When the etch step (*O)3Si(OH) + H2O(g) + H2O(g) → (*O)2Si(OH)2 + *OH + H2O(g) (H2O breaking the Si-O back bond, with a second H2O as the proton's relay) on a-SiO2 (4.1 OH/nm²) (Si center with Si-O distances of 1.60, 1.63, 1.64 and 1.64 Å before reaction, 1.64 Å bond cleaved, 1.45 nm² simulation cell) is calculated with r2SCAN+rVV10 (remark: one patch of a glass that a learned potential made; one site of one small amorphous model; the surface is metastable, as it has a lower form; charges from the smooth valence density), the partial charge (Bader) on the reacting silicon at the transition state is 3.25 e.
We ran r2SCAN+rVV10 on the etch step (*N)2(*NH)SiF + HF(g) + NH3(g) → (*N)2SiF2···*NH2 + NH3(g) (HF adding across the Si-N back bond (to *NH), with NH3 as the proton's relay) on β-Si3N4(0001) with 6.0 × 10^14 cm⁻² OH and 6.0 × 10^14 cm⁻² NH (1.50 nm² supercell) (remark: the surface is metastable, as it has a lower form) and found that its QTAIM charge of the reacting Si atom in the transition state is 3.28 e and its QTAIM charge of the reacting F atom in the transition state is -0.87 e.